Calculated properties

BaSeF (Cmce) was studied in HSEsol, where its formation energy equals -2.82 eV per atom.
LiMnPO4 (Pnma) was studied in r2SCAN+U, where its free energy of adsorbed OH equals 1.04 eV, its overpotential of oxygen evolution equals 0.87 V, its free energy of the step from OH to O equals 2.10 eV and its distance from 1.6 eV of the free energy of the step from OH to O equals 0.50 eV.